Computed values

boron nitride, two-dimensional structure, isotropic in-plane strain of +1.5%
functional: HSE06@PBE
EA: 1.0 eV

bismuth telluride, two-dimensional structure, isotropic in-plane strain of +2.25%
functional: PBE+D4
EA: 4.6 eV

In6Se5S, two-dimensional structure, uniaxial Δa/a0 = +2%, with a the shortest lattice vector
functional: PBE+D4
remark: doubtful
EA: 4.5 eV

GeBi2Se4, two-dimensional structure
functional: DFT (r2SCAN)
remark: doubtful
EA: 4.8 eV

ordered Hf0.5Zr0.5Se2, two-dimensional structure, uniaxially strained by +3% along a shortest lattice vector, transverse dimensions unchanged
functional: DFT-LDA
EA: 5.3 eV

SnSb2Te4, sheet
functional: HSE06@PBE
EA: 4.0 eV

Sn2GeMgO4, sheet
functional: HSE06@PBE
remark: doubtful
EA: 2.0 eV

MoSeTe, two-dimensional structure, uniaxial strain of +0.75% in the sheet plane, transverse to the shortest primitive vector
functional: rSCAN
remark: doubtful
EA: 4.5 eV